Calculated properties

Task: estimate the r²SCAN result for monoclinic Zn2CdMgSe2S2 (space group C2).
Answer: reciprocal of the direction-averaged inverse hole effective mass 0.422 m0, largest normal-mode wavenumber at the simulation cell's Brillouin-zone center 354.3 cm-1 and enthalpy of mixing ΔH_mix from the I-42m end members MgCdZn2Se4 and MgCdZn2S4 4.275 meV/atom

Q: What does v2-sregTM give for Ba2RuAlO6 (space group Fm-3m) (remark: not the ground state)?
A: The maximum local spin moment is 1.828 μ_B.